GGA-PBE predicts that a neutral vacant N site (Va_N) (site 1 of 2) in β-Si3N4 (28-atom host supercell, Si-rich regime) has a formation energy E_f of 3.39 eV.
MACE-MPA-0 (machine-learned potential) predicts that a neutral Si-on-Zn antisite defect (Si_Zn) in ZnMgSiO4 (Imma) (28-atom supercell, referenced to the pure elements) has a formation energy E_f of 1.07 eV.
rVV10 gives a neutral vacant H site (Va_H) (site 2 of 2) in YLaH6O6 (P-6) (28-atom supercell, referenced to the pure elements) (remark: doubtful: it includes the strain energy of another functional's geometry) a formation energy E_f of 2.63 eV.
PET-OMat-S (machine-learned potential) gives a neutral Cs-on-Rb antisite defect (Cs_Rb) in SnRbCsCl6 (F-43m) (36-atom supercell, referenced to the pure elements) a formation energy E_f of -0.21 eV.
MACE-MPA-0 (machine-learned potential) gives a neutral Te-on-Sb antisite defect (Te_Sb) (site 1 of 3) in a sheet of InSb3Te6 (20-atom supercell, referenced to the pure elements) a formation energy E_f of 0.71 eV.
LDA gives neutral interstitial Sn (Sn_i) in SiSn (P3m1) (36-atom host supercell, Si-rich regime) (remark: doubtful: it includes the strain energy of another functional's geometry) a formation energy E_f of 1.52 eV.
PW91 predicts that a neutral Li-on-Si antisite in LiSiNO (Pca21) (32-atom cell, from the pure elements) (remark: doubtful: it includes the strain energy of another functional's geometry) has a formation energy E_f of 8.90 eV.
GGA-PBEsol gives a neutral Ga-on-As antisite defect (Ga_As) (next to 3 Ga and 1 In) in Ga2InSbAs2 (P3m1) (24-atom supercell, referenced to the pure elements) a formation energy E_f of 1.45 eV.